First-principles data

Q: What does r²SCAN+SOC give for mobile electrons in orthorhombic CaGa2Se2S2 (space group Cccm, orthorhombic)?
A: The absolute Seebeck coefficient S(T = 600 K) at doping level N = 1e+18 cm⁻³ is -535 μV K⁻¹, the absolute Seebeck coefficient S(T = 600 K) at doping level N = 1e+19 cm⁻³ is -342 μV K⁻¹, the absolute Seebeck coefficient S(T = 600 K) at doping level N = 1e+20 cm⁻³ is -185 μV K⁻¹ and the absolute Seebeck coefficient S(T = 600 K) at doping level N = 1e+21 cm⁻³ is -70 μV K⁻¹.